First-principles data

Formula	Symmetry	Case	Functional	Remark	Result
Ti3TaNb	-	(110) film, about 10 Å thick (on the ordered crystal's own axes)	HSE06	-	calculated band-gap energy 0.00 eV
Mg3Cd3Se5Te	P3m1	P substituting for Se (site 5 of 5), 1 in 20	MS0	doubtful: it includes the strain energy of another functional's geometry	energy of substitution 2.83 eV
AgPd5Al9	R3	-	PET-MAD-S 1.6 (machine-learned potential)	-	vt (polycrystal) 3.369 km s⁻¹; elastic Debye temperature θD 441.1 K
MoPt7N16	P1	close dopant pair	BEEF-vdW	-	M_tot per cell 2.07 μB; largest local spin magnetic moment μ_spin 0.906 μB
Ti4SnC2P(11-20) surface	P-6m2	4.7 Å thick film	PET-OMat-S (machine-learned potential)	-	surface formation energy 2.10 J/m2
In3Ga3PAs5	Cm	Ge substituting for Ga (site 2 of 3), 16.7% Ge	r2SCAN	-	lattice parameter a 15.34 Å; b lattice parameter 4.187 Å; unit-cell parameter c 9.829 Å; volume change per atom 0.929 %
MgCu5(110) surface	C2/m	10.0 Å thick film	HSEsol	doubtful: it includes the strain energy of another functional's geometry	surface formation energy 1.57 J/m2
Rh14SiGe	Fmm2	-	r2SCAN	-	average distance from Si to its 12 nearest neighbors 2.671 Å
MgLaSn(100) surface	I4/mmm	6.8 Å thick film	PBEsol	doubtful	near-Fermi-level density of states (DOS, window half-width ≈ 0.2 eV) 0.955 states/eV per atom
monoclinic wolframite-type CuWO4(010) surface	-	5.5 Å thick film	r2SCAN	not the ground state	surface formation energy 0.40 J/m2
CsTlO2	C2/m	-	HSE06	-	mean atomic volume 18.1 A^3/atom
Nb4Ru	P-1	-	vdW-DF2	-	near-Fermi-level density of states (DOS, window half-width ≈ 0.4 eV) 0.822 states/eV per atom